{"compound": "Br₅Ca₂CdI", "space_group": "Cm", "system": "+2.4% strain along the [010] axis, no transverse cell relaxation", "method": "HSE06+D3(BJ)", "calculated band gap [eV]": 3.77}
{"compound": "BaNi₂Si", "space_group": "Pmmn", "method": "PBEsol", "lowest optical phonon at the zone centre (negative if imaginary) [cm⁻¹]": 52.43}
{"compound": "ordered In₀.₇₅Al₀.₂₅Sb", "space_group": "P3m1", "method": "PET-OMAD-S (machine-learned potential)", "volume [Å³/atom]": 33.1}
{"compound": "F₄O₂Rb₂Te", "space_group": "C2/m", "method": "PBEsol", "shear modulus (Hill average) [GPa]": 9.95, "Young's modulus (Hill average) [GPa]": 26.03, "Poisson's ratio (Hill average)": 0.308, "longitudinal speed of sound in a polycrystal [km/s]": 2.857, "transverse speed of sound in a polycrystal [km/s]": 1.504, "elastic Debye temperature [K]": 194.6}